Calculated properties

Ba₂PdO₄ (space group Pbam, No. 55) was studied in r²SCAN, where its computed direct band gap equals 0.71 eV.